Simulation summary

r²SCAN predicts that trigonal YMgPt₂Ga₂ in P-3m1, trigonal has an imaginary dielectric function ε_2 (interband only) at 0.5 eV of 56, an imaginary dielectric function ε_2 (interband only) at 0.75 eV of 44, an imaginary dielectric function ε_2 (interband only) at 1 eV of 21, an imaginary dielectric function ε_2 (interband only) at 1.25 eV of 11, an imaginary dielectric function ε_2 (interband only) at 1.5 eV of 10 and an imaginary dielectric function ε_2 (interband only) at 2 eV of 8.0.

r²SCAN gives Ca2Ir3As4 in Fmmm an imaginary dielectric function ε_2 (interband only) at 3 eV of 20 and an imaginary dielectric function ε_2 (interband only) at 5 eV of 8.1.

r²SCAN gives orthorhombic CaSc₂Ga₄ in Immm, orthorhombic an imaginary dielectric function ε_2 (interband only) at 3 eV of 10 and an imaginary dielectric function ε_2 (interband only) at 5 eV of 9.0.

r²SCAN predicts that orthorhombic Ca₃Zn₂Sn in Cmmm, orthorhombic has an imaginary dielectric function ε_2 (interband only) at 3 eV of 8.0 and an imaginary dielectric function ε_2 (interband only) at 5 eV of 4.2.

r²SCAN gives trigonal Eu₃Cu₂Zn₂P₄ in P-3m1, trigonal an imaginary dielectric function ε_2 (interband only) at 3 eV of 11 and an imaginary dielectric function ε_2 (interband only) at 5 eV of 9.1.

r²SCAN predicts that C14 Laves phase CsNa₂ in P6₃/mmc, hexagonal has an imaginary dielectric function ε_2 (interband only) at 3 eV of 0.63 and an imaginary dielectric function ε_2 (interband only) at 5 eV of 0.18.

r²SCAN predicts that Y2Cu3AgGe4 in P-4m2 has an imaginary dielectric function ε_2 (interband only) at 0.5 eV of 71, an imaginary dielectric function ε_2 (interband only) at 0.75 eV of 38, an imaginary dielectric function ε_2 (interband only) at 1 eV of 27, an imaginary dielectric function ε_2 (interband only) at 1.25 eV of 20, an imaginary dielectric function ε_2 (interband only) at 1.5 eV of 20 and an imaginary dielectric function ε_2 (interband only) at 2 eV of 19.

r2SCAN+rVV10 predicts that Y8MgS4 in I4/m has an imaginary dielectric function ε_2 (interband only) at 0.5 eV of 36, an imaginary dielectric function ε_2 (interband only) at 0.75 eV of 40, an imaginary dielectric function ε_2 (interband only) at 1 eV of 30, an imaginary dielectric function ε_2 (interband only) at 1.25 eV of 18, an imaginary dielectric function ε_2 (interband only) at 1.5 eV of 12 and an imaginary dielectric function ε_2 (interband only) at 2 eV of 11.

r²SCAN predicts that tetragonal Ca₂Ir₃PdGe₄ in P-4m2, tetragonal has an imaginary dielectric function ε_2 (interband only) at 3 eV of 7.2 and an imaginary dielectric function ε_2 (interband only) at 5 eV of 5.9.

r²SCAN predicts that tetragonal Ca₃Au₂Ga in P4/mmm, tetragonal has an imaginary dielectric function ε_2 (interband only) at 3 eV of 6.2 and an imaginary dielectric function ε_2 (interband only) at 5 eV of 5.1.

r²SCAN gives tetragonal Ca₅Si₃ in I4/mcm, tetragonal an imaginary dielectric function ε_2 (interband only) at 3 eV of 12 and an imaginary dielectric function ε_2 (interband only) at 5 eV of 5.6.

r²SCAN predicts that tetragonal Sr₂Pd₃AlSi₄ in P-4m2, tetragonal has an imaginary dielectric function ε_2 (interband only) at 0.5 eV of 63, an imaginary dielectric function ε_2 (interband only) at 0.75 eV of 42, an imaginary dielectric function ε_2 (interband only) at 1 eV of 30, an imaginary dielectric function ε_2 (interband only) at 1.25 eV of 25, an imaginary dielectric function ε_2 (interband only) at 1.5 eV of 16 and an imaginary dielectric function ε_2 (interband only) at 2 eV of 9.6.

r²SCAN gives rhombohedral NaCu₆Se₄ in R-3m, rhombohedral an imaginary dielectric function ε_2 (interband only) at 3 eV of 3.7 and an imaginary dielectric function ε_2 (interband only) at 5 eV of 6.7.

r²SCAN gives tetragonal Ti₂V₂Ni in I4/mmm, tetragonal an imaginary dielectric function ε_2 (interband only) at 0.5 eV of 102, an imaginary dielectric function ε_2 (interband only) at 0.75 eV of 69, an imaginary dielectric function ε_2 (interband only) at 1 eV of 51, an imaginary dielectric function ε_2 (interband only) at 1.25 eV of 37, an imaginary dielectric function ε_2 (interband only) at 1.5 eV of 31 and an imaginary dielectric function ε_2 (interband only) at 2 eV of 23.

r²SCAN predicts that rhombohedral Ta₄W₃ in R-3m, rhombohedral has an imaginary dielectric function ε_2 (interband only) at 3 eV of 18 and an imaginary dielectric function ε_2 (interband only) at 5 eV of 15.

r²SCAN gives hexagonal ScMoB₄ in P6/mmm, hexagonal an imaginary dielectric function ε_2 (interband only) at 0.5 eV of 32, an imaginary dielectric function ε_2 (interband only) at 0.75 eV of 30, an imaginary dielectric function ε_2 (interband only) at 1 eV of 23, an imaginary dielectric function ε_2 (interband only) at 1.25 eV of 20, an imaginary dielectric function ε_2 (interband only) at 1.5 eV of 21 and an imaginary dielectric function ε_2 (interband only) at 2 eV of 21.